Relaxed structures from a DFT study of randomly placed Pd atoms on Cu sites in Cu (Fm-3m); 25.0 per 100 lattice sites

They can include metastable forms, forms that only their symmetry keeps from distorting, and reference structures, such as a clean host or a free molecule. Many lattices were held, and may come from another functional. Learned potentials proposed many of the starting structures, and made any amorphous part.

A periodic cell (156 Cu and 52 Pd atoms), relaxed in PBEsol with the lattice free:
208
Lattice="3.6561 -9.1399 9.1542 3.6537 -7.3081 -10.9803 12.7679 5.4721 -0.0005" pbc="T T T"
Cu 3.66 -7.306 -10.956
Cu 10.982 -5.374 -9.152
Cu 5.44 -7.323 -9.128
Pd 7.281 -5.527 -9.092
Cu 9.16 -3.636 -9.144
Cu 12.773 -3.596 -9.147
Cu 16.43 -3.623 -9.133
Cu 14.636 -1.871 -9.148
Cu 9.118 -9.189 -7.356
Pd 10.964 -7.326 -7.417
Cu 9.175 -5.436 -7.394
Cu 7.343 -3.599 -7.377
Cu 5.462 -9.13 -7.322
Cu 7.286 -7.383 -7.313
Cu 3.642 -7.327 -7.326
Cu 5.398 -5.5 -7.325
Cu 12.82 -5.4 -7.349
Cu 16.402 -5.393 -7.312
Cu 10.968 -3.597 -7.35
Cu 14.6 -3.609 -7.328
Cu 12.776 -1.861 -7.283
Cu 14.625 -0.066 -7.309
Cu 7.294 -9.192 -5.578
Pd 11.04 -9.218 -5.56
Cu 5.434 -7.347 -5.573
Cu 9.134 -7.348 -5.588
Pd 10.951 -5.475 -5.568
Pd 7.335 -5.431 -5.644
Cu 9.158 -3.603 -5.567
Cu 9.135 -11.019 -5.545
Cu 5.484 -10.924 -5.538
Cu 12.831 -7.332 -5.526
Pd 16.378 -7.255 -5.472
Cu 3.608 -5.521 -5.546
Cu 14.59 -5.419 -5.55
Cu 16.406 -3.653 -5.523
Cu 5.441 -3.646 -5.512
Cu 12.801 -3.619 -5.539
Cu 10.945 -1.776 -5.534
Cu 14.596 -1.839 -5.514
Cu 12.773 -0.025 -5.522
Cu 14.572 1.744 -5.522
Pd 7.345 -1.807 -5.448
Cu 5.453 -9.166 -3.768
Cu 3.631 -7.327 -3.75
Pd 7.29 -7.336 -3.78
Pd 5.424 -5.467 -3.758
Cu 9.122 -5.492 -3.752
Cu 12.786 -1.796 -3.762
Cu 9.101 -12.793 -3.663
Cu 7.301 -10.972 -3.737
Cu 11.018 -11.022 -3.698
Cu 14.597 -11.035 -3.688
Pd 9.172 -9.188 -3.737
Cu 12.771 -9.189 -3.686
Cu 16.423 -9.218 -3.674
Cu 10.973 -7.355 -3.713
Cu 14.58 -7.372 -3.681
Pd 18.328 -7.335 -3.673
Pd 12.853 -5.518 -3.685
Cu 16.391 -5.466 -3.714
Pd 3.552 -3.589 -3.696
Cu 7.358 -3.634 -3.685
Pd 10.937 -3.595 -3.72
Cu 14.602 -3.647 -3.74
Cu 5.463 -1.781 -3.659
Cu 9.142 -1.779 -3.664
Cu 10.994 0.02 -3.708
Cu 14.576 -0.009 -3.735
Cu 7.254 0.037 -3.64
Cu 12.828 1.788 -3.646
Pd 11.006 -12.848 -1.863
Cu 5.48 -11.021 -1.854
Pd 9.147 -11.031 -1.86
Pd 7.224 -9.171 -1.864
Cu 11.02 -9.167 -1.857
Pd 14.546 -9.236 -1.861
Cu 9.134 -7.38 -1.861
Cu 12.759 -7.393 -1.874
Pd 10.848 -5.564 -1.869
Cu 12.783 -3.682 -1.853
Pd 16.447 -3.745 -1.891
Cu 9.111 -3.566 -1.851
Cu 7.313 -1.8 -1.859
Pd 14.567 -1.809 -1.928
Pd 9.102 0.057 -1.871
Cu 12.812 0.064 -1.865
Cu 9.11 -14.658 -1.822
Cu 7.315 -12.889 -1.802
Cu 14.591 -12.78 -1.828
Cu 12.768 -11.014 -1.841
Cu 16.429 -11.033 -1.849
Cu 18.268 -9.22 -1.822
Pd 16.416 -7.324 -1.84
Pd 5.389 -7.239 -1.797
Cu 14.605 -5.533 -1.844
Cu 3.592 -5.423 -1.844
Pd 7.417 -5.445 -1.825
Cu 1.783 -3.584 -1.812
Pd 5.501 -3.608 -1.84
Cu 3.631 -1.753 -1.811
Pd 11.029 -1.747 -1.835
Cu 5.469 0.023 -1.841
Pd 11.005 1.913 -1.831
Cu 12.813 3.689 -1.759
Cu 7.297 -14.663 0.01
Cu 9.108 -12.859 0.02
Pd 7.248 -11.054 -0.007
Cu 11.016 -10.982 0.003
Cu 14.57 -11.012 0.019
Cu 12.756 -9.168 0.019
Pd 16.446 -9.249 0.05
Pd 9.202 -9.131 0.017
Cu 10.978 -7.374 0.007
Cu 14.593 -7.41 0.013
Cu 18.251 -7.412 0.014
Pd 12.787 -5.607 -0.04
Cu 16.439 -5.549 0.01
Cu 7.365 -3.65 0.046
Pd 10.88 -3.655 0.017
Pd 14.636 -3.653 0.017
Cu 1.812 -1.757 0.042
Cu 9.109 -1.811 0.009
Cu 12.759 -1.822 0.032
Cu 3.634 0.015 0.009
Pd 14.558 0.012 0.022
Pd 7.298 0.091 0.037
Cu 10.997 0.07 -0.024
Cu 5.497 1.83 0.003
Cu 9.142 1.945 0.012
Cu 12.791 1.926 0.038
Cu 10.957 3.715 0.028
Cu 5.41 -9.135 0.054
Cu 3.653 -7.264 0.076
Pd 7.278 -7.292 0.125
Cu 9.123 -5.524 0.071
Cu 5.469 -5.429 0.073
Pd 3.611 -3.595 0.062
Pd 5.496 -1.782 0.068
Cu 12.803 -10.942 1.812
Cu 16.436 -7.418 1.849
Cu 7.359 -1.896 1.848
Cu 10.942 -1.849 1.849
Pd 9.258 0.052 1.817
Cu 10.954 1.972 1.83
Cu 7.281 -12.875 1.858
Pd 5.452 -11.005 1.864
Pd 9.117 -11.006 1.868
Cu 7.271 -9.163 1.873
Cu 14.578 -9.161 1.859
Cu 11.004 -9.131 1.864
Cu 9.154 -7.375 1.892
Cu 12.777 -7.407 1.882
Cu 5.428 -7.286 1.852
Pd 10.91 -5.587 1.933
Pd 14.628 -5.612 1.871
Cu 3.645 -5.431 1.866
Cu 7.32 -5.426 1.86
Cu 5.508 -3.659 1.879
Cu 9.119 -3.665 1.889
Pd 12.764 -3.689 1.888
Cu 16.415 -3.659 1.867
Cu 1.799 -3.581 1.891
Cu 3.618 -1.788 1.889
Cu 14.577 -1.806 1.86
Cu 5.444 0.003 1.869
Pd 12.687 0.079 1.881
Pd 7.324 -7.301 3.645
Cu 5.481 -5.437 3.648
Cu 7.328 -3.709 3.642
Cu 3.648 -3.645 3.638
Cu 9.215 -1.872 3.643
Cu 7.28 -10.916 3.696
Cu 5.474 -9.132 3.694
Cu 9.128 -9.141 3.707
Cu 12.806 -9.121 3.696
Cu 10.945 -7.378 3.737
Cu 14.597 -7.388 3.715
Pd 3.603 -7.266 3.65
Cu 9.124 -5.492 3.731
Cu 12.775 -5.548 3.733
Cu 10.924 -3.709 3.736
Cu 14.582 -3.701 3.715
Pd 12.747 -1.869 3.74
Cu 10.918 0.04 3.721
Cu 14.584 0.065 3.672
Pd 16.426 -5.559 3.766
Cu 7.324 -9.149 5.528
Cu 9.129 -7.316 5.525
Cu 12.763 -7.294 5.479
Cu 7.332 -5.464 5.521
Cu 10.956 -5.526 5.493
Cu 14.536 -5.487 5.517
Cu 3.66 -5.428 5.454
Cu 9.174 -3.727 5.495
Cu 12.757 -3.718 5.541
Cu 10.907 -1.886 5.537
Cu 14.571 -1.853 5.538
Cu 5.483 -10.9 5.563
Pd 5.5 -7.276 5.573
Pd 16.374 -3.668 5.604
Cu 7.351 -7.352 7.337
Cu 10.929 -7.259 7.312
Cu 9.165 -5.512 7.294
Cu 12.735 -5.478 7.33
Cu 5.511 -9.132 7.397
Cu 3.66 -7.339 7.406
Cu 14.555 -3.692 7.372

A periodic cell (156 Cu and 52 Pd atoms), relaxed in PBEsol with the lattice free:
208
Lattice="3.6521 -7.3174 -10.9384 -10.964 3.6792 -7.3084 7.2951 10.9885 -3.6574" pbc="T T T"
Pd -0.053 7.344 -21.801
Pd -1.912 3.675 -20.187
Cu -0.008 5.51 -20.059
Cu -3.705 0.039 -18.259
Pd -1.875 5.517 -18.258
Cu 5.438 5.523 -18.252
Pd -5.562 -1.755 -18.203
Pd -1.92 1.818 -18.205
Cu -3.736 3.677 -18.231
Pd 0.035 3.666 -18.239
Cu 1.808 5.53 -18.238
Cu -0.013 7.376 -18.242
Pd -3.673 -1.721 -16.357
Cu -1.808 -0.007 -16.397
Cu 1.896 0.02 -16.377
Cu -5.553 0.069 -16.382
Cu -3.738 1.801 -16.415
Cu 0.021 1.791 -16.394
Cu 3.673 1.792 -16.413
Cu -1.855 3.681 -16.414
Cu -3.712 5.527 -16.438
Cu -1.868 7.356 -16.431
Cu 1.799 7.421 -16.379
Cu -0.008 9.169 -16.444
Cu -5.525 -3.654 -16.347
Cu -7.326 -1.798 -16.322
Pd 1.848 3.588 -16.327
Pd 5.487 3.645 -16.345
Pd 3.598 5.528 -16.315
Pd 0.002 5.574 -16.348
Pd -3.721 3.713 -14.652
Pd -1.892 9.184 -14.683
Pd 0.062 -3.73 -14.56
Pd -3.69 -3.626 -14.572
Cu 1.918 -1.815 -14.556
Cu -7.288 0.028 -14.552
Cu -3.704 0.02 -14.554
Cu 0.05 0.016 -14.572
Cu 3.659 0.045 -14.602
Cu -5.534 1.835 -14.627
Pd -1.8 1.798 -14.612
Cu 1.841 1.793 -14.585
Cu 5.467 1.792 -14.566
Cu -0.041 3.661 -14.583
Cu -1.872 5.525 -14.614
Cu -3.705 7.308 -14.637
Cu 0.004 7.36 -14.591
Cu 1.846 9.192 -14.633
Cu -5.537 -1.779 -14.549
Cu -1.813 -1.767 -14.544
Cu 3.687 3.626 -14.523
Cu 7.285 3.679 -14.5
Cu 5.484 5.522 -14.494
Cu 1.805 5.551 -14.53
Cu 3.608 7.405 -14.529
Cu -0.043 5.469 -12.854
Cu -1.86 7.289 -12.882
Cu 7.257 -1.827 -12.782
Cu -5.518 -0.022 -12.766
Cu 0.005 1.833 -12.761
Cu 7.217 1.822 -12.791
Cu -7.245 1.851 -12.829
Pd 1.83 3.639 -12.772
Cu -5.511 3.676 -12.774
Cu -1.832 3.698 -12.806
Cu 5.449 3.657 -12.804
Cu -3.684 5.48 -12.833
Cu 3.623 5.54 -12.821
Cu 7.307 5.539 -12.8
Cu 1.835 7.325 -12.791
Cu -5.477 7.365 -12.834
Cu 5.464 7.421 -12.811
Cu -3.654 9.148 -12.808
Pd 0.043 9.189 -12.847
Cu 3.592 9.167 -12.763
Cu -1.848 10.989 -12.82
Cu -0.007 -5.451 -12.66
Cu 1.877 -3.654 -12.709
Cu -3.675 -1.756 -12.738
Pd 0.044 -1.77 -12.694
Cu 3.634 -1.793 -12.722
Cu -1.837 -0.006 -12.734
Cu 5.456 0.003 -12.736
Pd 1.906 0.088 -12.714
Pd -3.756 1.81 -12.743
Cu 3.735 1.841 -12.74
Cu 9.092 3.707 -12.749
Pd -1.829 -3.618 -12.646
Cu -7.253 0.015 -11.009
Pd -9.068 1.801 -11.048
Pd -1.793 1.887 -10.953
Cu -7.282 3.639 -10.991
Cu 3.67 3.619 -10.966
Cu -3.675 3.701 -10.968
Pd 7.25 3.687 -10.968
Cu -1.845 5.4 -10.997
Cu -5.431 5.475 -10.978
Cu 1.828 5.478 -10.997
Pd 5.434 5.578 -11.047
Pd -0.074 7.233 -11.035
Pd -3.626 7.261 -11.035
Cu 3.605 7.382 -11.011
Cu -5.515 9.089 -10.975
Cu -1.827 9.168 -11.047
Cu 1.82 9.191 -10.974
Cu -3.597 10.999 -10.964
Pd -0.055 11.073 -10.978
Cu 1.821 -5.438 -10.897
Cu 0.028 -3.629 -10.877
Cu 3.617 -3.597 -10.91
Cu -1.851 -1.777 -10.894
Cu 1.871 -1.79 -10.881
Cu 5.462 -1.802 -10.908
Cu -3.681 -0.011 -10.922
Cu 0.034 0.034 -10.874
Cu 3.689 0.022 -10.889
Cu -5.519 1.835 -10.924
Cu 5.457 1.81 -10.94
Cu 1.828 1.852 -10.863
Cu 0.002 3.711 -10.949
Cu 9.131 5.494 -10.902
Cu 7.292 7.365 -10.946
Cu -1.876 12.831 -10.925
Pd -7.306 5.505 -9.258
Cu -5.433 0.034 -9.155
Cu -7.3 1.849 -9.181
Cu -3.638 1.877 -9.162
Cu -9.146 3.694 -9.175
Cu -5.448 3.655 -9.195
Cu 1.786 3.67 -9.167
Cu -3.608 5.452 -9.166
Cu 7.247 5.522 -9.157
Cu -5.489 7.344 -9.173
Pd 1.785 7.311 -9.155
Cu 5.46 7.324 -9.172
Pd -3.571 9.166 -9.211
Cu 3.611 9.168 -9.196
Cu 1.785 11.013 -9.152
Pd 1.85 -3.627 -9.058
Cu 0.019 -1.807 -9.085
Cu 3.675 -1.786 -9.092
Pd -1.836 -0.023 -9.053
Cu 1.849 -0.015 -9.124
Cu 5.442 0.009 -9.148
Cu 3.673 1.848 -9.146
Cu -0.004 1.866 -9.122
Cu 5.467 3.631 -9.116
Cu -1.818 3.687 -9.123
Cu -0.018 5.442 -9.129
Pd 3.634 5.413 -9.133
Cu -1.791 7.246 -9.147
Pd -0.072 9.189 -9.09
Cu -1.826 11.073 -9.118
Cu -0.02 12.827 -9.083
Pd 1.814 1.842 -7.359
Cu 7.271 7.306 -7.372
Pd 5.473 9.148 -7.413
Pd 3.607 11.062 -7.412
Cu -1.839 -1.871 -7.273
Cu 1.866 -1.784 -7.271
Cu -3.66 -0.025 -7.272
Cu 0.022 -0.016 -7.285
Cu 3.693 -0.001 -7.327
Pd -5.378 1.865 -7.32
Cu -1.822 1.874 -7.32
Cu 5.444 1.865 -7.337
Pd -7.366 3.612 -7.297
Cu -3.571 3.683 -7.332
Cu -0.027 3.678 -7.331
Cu 3.658 3.666 -7.3
Cu 1.756 5.441 -7.277
Pd -5.444 5.483 -7.349
Cu -1.767 5.461 -7.332
Cu 5.509 5.457 -7.319
Pd -3.548 7.323 -7.316
Cu -0.028 7.287 -7.282
Pd 3.596 7.296 -7.265
Cu -1.771 9.14 -7.252
Cu 1.793 9.177 -7.299
Cu -0.003 11.033 -7.289
Cu 1.835 -3.661 -5.562
Cu 0.018 -1.842 -5.562
Cu -1.818 0.03 -5.592
Cu 1.872 -0.003 -5.538
Cu -3.589 1.872 -5.532
Cu -0.022 1.879 -5.546
Cu -5.459 3.666 -5.451
Cu -1.768 3.655 -5.514
Cu 1.774 3.673 -5.505
Cu 3.631 5.423 -5.506
Cu -0.049 5.492 -5.513
Cu 1.761 7.358 -5.508
Pd 7.334 9.13 -5.463
Pd 3.688 1.852 -5.442
Pd -3.565 5.491 -5.425
Pd 5.475 7.242 -5.401
Cu 3.628 9.142 -5.45
Pd 5.399 11.053 -5.444
Pd 0.033 0.081 -3.755
Cu -1.783 1.86 -3.696
Cu 1.789 1.884 -3.711
Cu -0.056 3.654 -3.687
Cu 3.66 3.711 -3.685
Pd 1.775 5.539 -3.723
Cu 3.565 7.337 -3.689
Cu 5.401 9.183 -3.635
Cu -0.039 1.857 -1.837
Pd 1.75 3.708 -1.843

A periodic cell (156 Cu and 52 Pd atoms), relaxed in PBEsol with the lattice free:
208
Lattice="-0.0103 7.3149 10.9788 0.0149 -10.9763 7.3217 14.58 -0.0202 -0.0004" pbc="T T T"
Cu 0.04 0.007 0.045
Cu 3.564 -0.002 0.006
Cu 7.302 -0.017 0.03
Cu 10.981 -0.013 0.025
Cu 3.643 -1.859 1.782
Cu 7.308 -1.863 1.813
Pd 10.984 -1.858 1.803
Cu 14.562 -1.876 1.797
Pd 5.458 -0.06 1.806
Cu 1.81 -0.002 1.814
Cu 9.124 -0.022 1.849
Cu 12.761 -0.014 1.817
Cu 1.817 -5.451 3.638
Cu 0.022 -3.698 3.607
Cu 3.629 -3.669 3.62
Cu 7.29 -3.636 3.614
Pd 1.855 -1.906 3.567
Pd 14.521 0.013 3.597
Pd 12.765 -5.464 3.677
Cu 9.194 -5.441 3.674
Cu 10.965 -3.671 3.694
Cu 5.444 -1.898 3.658
Pd 9.14 -1.868 3.715
Cu 12.751 -1.899 3.662
Cu 3.678 -0.035 3.656
Pd 7.285 0.016 3.719
Cu 10.979 -0.011 3.676
Cu 9.149 1.784 3.715
Cu 12.733 1.825 3.66
Cu 1.819 1.864 3.689
Cu 5.451 1.871 3.692
Pd 1.873 -0.025 5.435
Cu 5.426 -0.024 5.427
Cu 10.931 1.793 5.441
Cu 3.671 1.863 5.431
Pd 5.435 -7.38 5.5
Cu 1.785 -7.301 5.526
Cu 9.176 -7.308 5.504
Cu 12.793 -7.32 5.523
Cu 0.032 -5.456 5.515
Cu 10.967 -5.513 5.507
Cu 3.608 -5.45 5.478
Pd 7.334 -5.441 5.455
Cu 1.854 -3.704 5.489
Cu 5.423 -3.66 5.492
Cu 9.197 -3.661 5.509
Cu 12.73 -3.713 5.543
Pd 14.546 -1.967 5.479
Cu 3.67 -1.909 5.472
Cu 7.246 -1.898 5.462
Cu 10.989 -1.842 5.517
Cu 9.169 -0.001 5.5
Cu 12.719 -0.035 5.467
Cu -0.003 1.842 5.475
Cu 7.266 1.88 5.488
Pd 7.25 -0.057 7.24
Cu 5.429 1.865 7.239
Cu 3.633 3.72 7.232
Cu 7.262 3.669 7.236
Cu 1.787 -9.152 7.328
Pd 12.81 -9.145 7.341
Cu 0.046 -7.278 7.327
Pd 3.578 -7.265 7.347
Cu 11.007 -7.324 7.345
Cu 5.435 -5.473 7.331
Cu 12.784 -5.548 7.304
Cu 1.806 -5.449 7.321
Cu 0.048 -3.71 7.327
Cu 3.619 -3.698 7.315
Cu 10.968 -3.672 7.301
Pd 7.314 -3.612 7.348
Cu 1.863 -1.921 7.328
Cu 5.431 -1.897 7.298
Cu 12.743 -1.868 7.296
Cu 9.143 -1.825 7.269
Pd 14.565 -0.084 7.348
Pd 3.739 -0.047 7.31
Cu 10.911 0.012 7.268
Cu 9.09 1.81 7.255
Pd 12.771 1.816 7.3
Pd 1.846 1.892 7.279
Pd 10.883 3.614 7.286
Cu 0.011 3.708 7.281
Cu 5.447 -9.16 7.373
Pd 9.193 -9.172 7.367
Pd 7.259 -7.333 7.411
Pd 9.22 -5.496 7.362
Cu 0.055 -9.107 9.137
Cu 0.055 -5.495 9.131
Pd 12.81 -3.735 9.128
Pd 10.939 -1.808 9.088
Cu 9.105 0.021 9.097
Cu 12.715 -0.004 9.125
Cu 10.943 1.799 9.132
Pd 7.255 1.879 9.09
Pd 5.313 3.671 9.124
Cu 9.117 3.666 9.122
Pd 7.268 5.431 9.14
Pd 14.554 5.512 9.148
Cu 3.579 5.558 9.145
Cu 7.283 -9.158 9.212
Cu 10.993 -9.19 9.226
Pd 3.603 -9.133 9.217
Cu 1.805 -7.268 9.178
Cu 5.446 -7.278 9.229
Cu 12.774 -7.298 9.158
Cu 3.595 -5.487 9.206
Cu 7.284 -5.501 9.229
Cu 10.986 -5.52 9.216
Cu 1.836 -3.681 9.159
Pd 5.413 -3.693 9.206
Cu 9.124 -3.69 9.181
Cu 0.031 -1.902 9.152
Cu 3.64 -1.888 9.185
Cu 7.255 -1.824 9.165
Pd 1.873 -0.063 9.221
Cu 5.446 -0.038 9.171
Cu 3.657 1.779 9.186
Cu -0.003 1.863 9.165
Cu 12.793 3.613 9.161
Pd 1.877 3.694 9.196
Pd 11.02 5.461 9.194
Pd 9.17 -7.346 9.305
Cu 10.956 -3.686 10.943
Pd 9.084 -1.843 10.948
Cu 11.023 -7.362 11.018
Pd 0.013 -7.298 10.994
Cu 3.629 -7.267 11.019
Cu 7.252 -7.325 11.022
Cu 1.834 -5.451 10.998
Cu 5.442 -5.514 11.029
Cu 9.087 -5.482 10.989
Cu 12.815 -5.501 10.978
Cu 0.041 -3.689 10.991
Cu 3.606 -3.689 11.025
Cu 7.246 -3.698 10.993
Cu 1.82 -1.931 10.984
Cu 5.42 -1.871 11.027
Cu 12.788 -1.898 10.951
Cu 3.721 -0.035 10.983
Pd 7.19 0.011 11.016
Cu 11.014 0.02 10.956
Pd 14.459 -0.029 10.951
Cu 1.822 1.838 10.975
Cu 12.734 1.848 10.966
Cu 5.41 1.858 11.023
Pd 9.169 1.901 10.951
Cu 11.006 3.635 10.968
Cu 14.564 3.627 10.991
Cu 3.624 3.666 11.038
Cu 7.253 3.666 11.015
Cu 9.096 5.43 11.013
Cu 1.807 5.511 11.036
Cu 5.421 5.466 10.977
Cu 12.817 5.48 11.007
Cu 9.085 -7.332 12.747
Pd 1.829 -0.041 12.714
Cu 1.797 3.611 12.742
Cu 1.854 -7.252 12.798
Cu 5.447 -7.294 12.797
Cu 12.801 -7.329 12.808
Cu 0.028 -5.46 12.831
Cu 3.632 -5.46 12.802
Cu 7.235 -5.529 12.8
Pd 10.995 -5.489 12.755
Cu 1.806 -3.672 12.813
Cu 5.446 -3.69 12.804
Pd 9.044 -3.721 12.822
Cu 12.853 -3.7 12.797
Cu 3.63 -1.905 12.791
Cu 7.215 -1.881 12.807
Pd 11.072 -1.876 12.809
Cu 14.556 -1.903 12.795
Cu 5.383 -0.032 12.801
Cu 12.744 0.015 12.825
Pd 9.204 0.064 12.826
Cu -0.003 1.852 12.775
Cu 3.603 1.852 12.759
Cu 7.288 1.9 12.804
Cu 10.988 1.887 12.805
Cu 9.111 3.644 12.827
Cu 12.802 3.64 12.778
Cu 5.452 3.707 12.764
Cu 1.838 -5.451 14.609
Cu 5.425 -5.47 14.586
Cu 9.091 -5.537 14.607
Cu 12.809 -5.498 14.608
Cu 3.609 -3.663 14.608
Cu 7.227 -3.675 14.627
Cu 0.012 -3.642 14.617
Cu 1.803 -1.914 14.636
Cu 5.422 -1.885 14.583
Pd 3.561 -0.049 14.64
Pd 7.267 -0.027 14.586
Pd 5.412 1.899 14.564
Cu 11.024 -3.692 14.653
Cu 12.8 -1.875 14.689
Pd 9.158 -1.83 14.688
Pd 0.018 -0.042 14.669
Cu 10.994 -0.005 14.698
Cu 1.827 -3.652 16.477
Pd 9.137 -3.713 16.478
Pd 5.402 -3.618 16.483
Cu 12.794 -3.635 16.466
Cu 0.047 -1.869 16.49
Cu 3.54 -1.858 16.491
Cu 7.289 -1.856 16.496
Cu 11.005 -1.827 16.472
